Computed values

formula, space group, system, functional, remark, result
BiIn2NaI6, "R3, No. 146", "neutral In vacancy (site 1 of 2), periodic cell with 30 atoms", DFT-r2SCAN, -, cell spin magnetic moment 1 μB; largest local magnetic moment (spin contribution) 0.345 μB
ordered Cd0.5Zn0.5I2, "P-4m2, No. 115", "Cu atom occupying a Zn lattice site, on 1 of 4 sublattice sites", HSE06+D3(BJ), doubtful, cell spin magnetic moment 1 μB; largest local magnetic moment (spin contribution) 0.234 μB
Li2NaSb, "Fm-3m, No. 225", "neutral Li on the Sb site, periodic cell with 32 atoms", mBJ, doubtful, cell spin magnetic moment 2 μB
Zn5CdSSe5, "P3m1, No. 156", "In atom occupying a Zn lattice site (site 1 of 5), on 1 of 15 sublattice sites", DFT-PBEsol, "doubtful: the moment doesn't fit the electron count, so bands are partly filled on this k-mesh", cell spin magnetic moment 0.875 μB; largest local magnetic moment (spin contribution) 0.175 μB
SiO2 (silica), "P6_322, No. 182", "Fe atom occupying a Si lattice site, on 1 of 12 sublattice sites", PBEsol+SOC, -, cell spin magnetic moment 3.997 μB; largest local magnetic moment (spin contribution) 3.150 μB; largest absolute orbital contribution to an atom's magnetic moment 0.011 μB
SnMnCs2Te4, "P-1, No. 2", "Cu atom occupying a Mn lattice site, on 1 of 4 sublattice sites", DFT (LDA), -, cell spin magnetic moment 16 μB; largest local magnetic moment (spin contribution) 4.630 μB
Mg2SiO4 (magnesium orthosilicate), "P-3m1, No. 164", "Pt atom occupying a Mg lattice site (site 2 of 2), 25% Pt-doped", BLYP, -, cell spin magnetic moment 2 μB; largest local magnetic moment (spin contribution) 1.153 μB
BiMnNa, "P4/nmm, No. 129", "neutral interstitial H atom, periodic cell with 24 atoms", mBEEF, doubtful, cell spin magnetic moment 0.333 μB; largest local magnetic moment (spin contribution) 4.107 μB
Zn5CdMg2O8, "P3m1, No. 156", "neutral Cd vacancy, periodic cell with 64 atoms", r²SCAN-L, "doubtful: the moment doesn't fit the electron count, so bands are partly filled on this k-mesh", cell spin magnetic moment 1.679 μB; largest local magnetic moment (spin contribution) 0.622 μB
WOCl4 (tungsten oxytetrachloride), "I4, No. 79", "Ta atom occupying a W lattice site, on 1 of 5 sublattice sites", LDA+U, doubtful, cell spin magnetic moment 0.009 μB; largest local magnetic moment (spin contribution) 0.001 μB
Ba2SH2, "P-3m1, No. 164", "Sb atom occupying a S lattice site, on 1 of 6 sublattice sites", DFT-HSE06, -, cell spin magnetic moment 1 μB; largest local magnetic moment (spin contribution) 0.481 μB
rock-salt lead selenide, "Fm-3m, No. 225", "Pt atom occupying a Pb lattice site, 3.7% Pt-doped", SCAN, -, cell spin magnetic moment 1.999 μB; largest local magnetic moment (spin contribution) 0.799 μB